First-principles data

[rev-vdW-DF2] CC(O)CHCO adsorbed on the Rh(100) surface: shortest bond from adsorbate C to surface Rh = 1.98 Å, shortest bond from adsorbate O to surface Rh = 2.12 Å, longest C-C bond length within the adsorbate = 1.51 Å, longest C-O bond length within the adsorbate = 1.33 Å, C-H bond length within the adsorbate = 1.09 Å